## added rhodium atom in borosilicate glass with B:Si = 4:15, EF = (E_VBM + E_CBM)/2
DD-PBE0 on r2SCAN geometries results
remark: not checked against measurements; the glass is a bond-switching model
charge state with the lowest formation energy: 1 e

## interstitial Ta in OSG (SiCOH) (a quarter of bridging linkages CH2), EF = (E_VBM + E_CBM)/2
r2SCAN results
remark: not checked against measurements; the glass is a bond-switching model; no lower charge was tried
charge state with the lowest formation energy: 0.00 e

## rhodium interstitial in amorphous Al3O3N, EF = (E_VBM + E_CBM)/2
HSE06 on r2SCAN geometries results
remark: not checked against measurements; a learned potential made the glass
charge state with the lowest formation energy: 1 e

## an extra Zn atom in amorphous Y2O3, Fermi level at mid-gap
PBEsol on r2SCAN geometries results
remark: not checked against measurements; a learned potential made the glass
charge state with the lowest formation energy: 2 e

## an extra Rh atom in amorphous ZrO2, Fermi level at mid-gap
DD-PBE0 on r2SCAN geometries results
remark: not checked against measurements; a learned potential made the glass
charge state with the lowest formation energy: 2 e

## an extra Y atom in organosilicate glass (SiCOH) with CH2 as a quarter of its bridges, Fermi level at mid-gap
r2SCAN results
remark: not checked against measurements; the glass is a bond-switching model
charge state with the lowest formation energy: 1 e

## silver interstitial in amorphous InGaZnO4, EF = (E_VBM + E_CBM)/2
HSE06 on r2SCAN geometries results
remark: not checked against measurements; a learned potential made the glass
charge state with the lowest formation energy: 1 e

## carborundum (P63mc, #186), nitrogen on the silicon sublattice at the Si core of a vacancy-type Frank partial, 4H polytype, b = 1/4[0001], ξ along ⟨11-20⟩, faulted (0001) plane, lowest-energy core among those searched, 12.3 Å line length per defect
HSE06 on r2SCAN geometries results
remark: not checked against measurements
thermodynamically stable defect charge state at the core, midgap Fermi level: 1 e
lowest-formation-energy charge state in the bulk crystal, EF at midgap: 1 e
charge transition level ε(+1/0) at the dislocation core, relative to the bulk VBM: 1.62 eV
charge transition level ε(+1/0) in the bulk, relative to the VBM: 1.84 eV
charge transition level ε(0/-1) in the bulk, relative to the VBM: 2.13 eV